monoclinic BaIrP2O8 in C2/m by r2SCAN meta-GGA -> calculated band gap 0.27 eV
monoclinic sodium hexafluorochromate(III) in P2_1/c by r2SCAN+U -> calculated band gap 4.23 eV
monoclinic ZnSr2SbN in P2_1/m by r2SCAN+rVV10 -> calculated band gap 0.66 eV
double perovskite Ba2NaIO6 by r2SCAN meta-GGA -> calculated band gap 3.26 eV
tetragonal lithium boron nitride in P4_2/mnm by r2SCAN meta-GGA -> calculated band gap 4.02 eV
monoclinic copper nickel chromium oxide CuNiCr2O8 in C2/m by r2SCAN+U -> calculated band gap 0.52 eV
BaAgNiF6 in C2 by r2SCAN+U -> calculated band gap 0.98 eV
monoclinic potassium samarium palladium oxide KSmPdO3 in C2/m by r2SCAN meta-GGA (remark: 4f levels left out) -> calculated band gap 0.97 eV
monoclinic chromium titanium telluride Cr2TiTe4 in C2/m by r2SCAN+rVV10 -> calculated band gap 0.00 eV
monoclinic CaNiS2O8 in C2/m by r2SCAN+U -> calculated band gap 4.33 eV
triclinic Sm3BO3S3 in P-1 by r2SCAN meta-GGA (remark: 4f levels left out) -> calculated band gap 1.84 eV
orthorhombic SnPO4F in Pnma by r2SCAN meta-GGA -> calculated band gap 3.78 eV
monoclinic copper chromium fluoride CuCrF5 in C2/c by r2SCAN+U -> calculated band gap 0.87 eV
rhombohedral La2GeI2 in R-3m by r2SCAN+rVV10 -> calculated band gap 0.59 eV
monoclinic Ba3AsN in C2/m by r2SCAN+rVV10 -> calculated band gap 1.20 eV
triclinic gallium selenide GaSe2 in P1 by r2SCAN+rVV10 -> calculated band gap 1.05 eV
triclinic Sr2CuH2Se4O12 in P-1 by r2SCAN meta-GGA -> calculated band gap 1.91 eV
monoclinic neodymium holmium sulfide NdHo3S6 in P2_1/m by r2SCAN meta-GGA (remark: 4f levels left out) -> calculated band gap 1.33 eV
rhombohedral silver bismuth rhodium oxide AgBi2RhO6 in R3 by r2SCAN meta-GGA -> calculated band gap 0.29 eV